According to r2SCAN meta-GGA, hexagonal RaCO3 (space group P6_3mc, #186) has a cell volume per atom of 16.4 Å3/atom.